| Formula | Space group | Case | Functional | 50% thermal conductivity accumulation frequency at 100 nm grain size [cm⁻¹] | 90% thermal conductivity accumulation frequency at 100 nm grain size [cm⁻¹] |
|---|---|---|---|---|---|
| calcium lead hydride (Ca3PbH2) | Cmcm | absolute temperature 600 K | r2SCAN | 47 | 219 |
| lanthanum aluminum telluride (LaAlTe3) | C2/m | absolute temperature 600 K | r²SCAN+rVV10 | 36 | 100 |
| AgSiF5 | C2/c | at 300 K | r2SCAN | 258 | 542 |
| Ni6O7 | P-1 | at 300 K | r²SCAN+U | 100 | 207 |
| NdAl3(BO3)4 | R32 | at 300 K | r2SCAN | 132 | 301 |
| sodium platinum selenide (Na2PtSe2) | Cmc21 | absolute temperature 300 K | r2SCAN | 51 | 111 |
| ordered Sr0.75Ca0.25Se | Cmmm | absolute temperature 600 K | r²SCAN+rVV10 | 73 | 120 |
| tin oxide (Sn2O3) | R-3 | absolute temperature 600 K | r²SCAN+rVV10 | 59 | 141 |
| BaBPO5 | P3221 | absolute temperature 300 K | r2SCAN | 76 | 611 |
| Cu3VSeS3 | R3m | absolute temperature 300 K | r2SCAN | 54 | 79 |
| cesium erbium zinc telluride (CsErZnTe3) | Cmcm | absolute temperature 300 K | r²SCAN+rVV10 | 36 | 85 |
| lead palladium bromide (Pb2PdBr6) | P21/c | absolute temperature 300 K | r²SCAN+rVV10 | 20 | 65 |
| strontium aluminum arsenide (Sr3Al2As4) | C2/c | absolute temperature 300 K | r²SCAN+rVV10 | 50 | 139 |
| Ba2InGaSe5 | Cmc21 | at 300 K | r²SCAN+rVV10 | 47 | 125 |
| SD-Li2PO2N | - | absolute temperature 600 K | r2SCAN | 128 | 409 |
| barium calcium antimonide (BaCa2Sb2) | P-3m1 | absolute temperature 300 K | r²SCAN+rVV10 | 52 | 81 |
| copper magnesium oxide (CuMgO2) | I41/amd | absolute temperature 600 K | r2SCAN | 139 | 403 |
| scandium sulfide (Sc2S3) | C2/m | absolute temperature 300 K | r2SCAN | 86 | 218 |
| Ca3NF3 | Pm-3m | absolute temperature 600 K | r2SCAN | 135 | 308 |
| Ca2NiPtO6 | P21/c | at 600 K | r²SCAN+U | 70 | 222 |
| barium calcium copper nitride (BaCa4Cu2N4) | P4/ncc | absolute temperature 300 K | r2SCAN | 77 | 200 |
| calcium gallium nitride (Ca3GaN3) | P63/m | absolute temperature 600 K | r2SCAN | 88 | 232 |
| K3AcBi2S6 | C2/m | at 300 K | r²SCAN+rVV10 | 46 | 109 |
| BaSb2O4 | C2/m | absolute temperature 300 K | r²SCAN+rVV10 | 61 | 344 |